First-principles data

crystal; space group; functional; remark; theoretical E_gap [eV]
Cs4Se8Sm3Tm; #166; hybrid DFT (HSE06); 4f levels left out; 2.54
IrRhW; #11; DFT (r2SCAN); -; 0.00